1. CuAgZn (space group C2/m): r2SCAN meta-GGA ω_p 8.80 eV, r.m.s. Fermi speed 12.7 ×10⁵ m/s, ρ_0 × λ 8.29 ×10⁻¹⁶ Ω m², lowest plasma frequency ω_p 8.57 eV, highest plasma frequency ω_p in any direction 8.92 eV, ρ × λ (best axis) 7.98 ×10⁻¹⁶ Ω m²
2. Cu2InS3 (copper indium sulfide) (space group Fdd2): HSE06 hybrid DFT calculated band-gap energy (incl. SOC) 0.00 eV